Calculations on Ga on Al's site in α-Al2O3 (R-3c) (charge -1, spin 1/2, about C3 symmetry) with PBEsol on HSE06 geometries (remark: this charge is never the stable one) yield a net spin on all the Al atoms of 0.07 electrons, a net spin on all the Ga atoms of 0.38 electrons and a net spin on all the O atoms of 0.56 electrons.